{"compound": "Ag2BiBr2F3", "space_group": "No. 2", "method": "HSE06", "net spin moment [Bohr magnetons per atom]": 0.00}
{"compound": "Ag3Hg2Sc", "space_group": "No. 11", "method": "r2SCAN", "net spin moment [Bohr magnetons per atom]": 0.00}